Calculated properties

formula  symmetry  system  theory  remark  defect formation energy [eV]
Mg3Sc4Rh  P4/mmm  neutral Sc vacancy (13-fold site), 32-atom cell, from the pure elements  LDA  doubtful: it includes the strain energy of another functional's geometry  2.0
Ti4WIn3  P4/mmm  neutral W vacancy, 32-atom cell, from the pure elements  PET-OMat-S (machine-learned potential)  -  1.8
ordered Ga0.5Al0.5Bi  R3m, rhombohedral  H_i^{×}, 28-atom cell, μi = μi(pure element)  PET-MAD-S 1.6 (machine-learned potential)  -  0.9
MnAu2Al  P63/mmc, hexagonal  V_Al^{×}, 32-atom cell, μi = μi(pure element)  r2SCAN+rVV10  doubtful  1.6
ordered Ta0.5Nb0.5C  P31m, trigonal  V_Nb^{×} (3-fold site), 36-atom cell, μi = μi(pure element)  HSE06  doubtful: it includes the strain energy of another functional's geometry  2.7
Hf3Cu2Zn3  P-62m, hexagonal  V_Cu^{×}, 24-atom cell, μi = μi(pure element)  r2SCAN  -  1.0
ordered W0.75Mo0.25S2  P-6m2, hexagonal  W_Mo^{×}, 48-atom cell, μi = μi(pure element)  SevenNet-l3i5+D3(BJ) (machine-learned potential)  -  0.1
HfTi5In6  Immm, orthorhombic  V_In^{×} (next to 1 Hf, 4 In and 7 Ti), 36-atom cell, μi = μi(pure element)  r2SCAN+SOC  doubtful: it includes the strain energy of another functional's geometry  2.4